According to PBEsol, tetragonal Au4Zn5 [I4/mmm] has a density of states within about 0.2 eV of the Fermi level of 0.222 states/eV per atom.

At the PBEsol+DMFT level, V8CrMo3 [C2/m] shows a largest lasting moment of a d shell in the paramagnet of 0.229 μB, a largest instantaneous moment of a d shell of 1.986 μB and a mass enhancement of the quasiparticles of 1.256.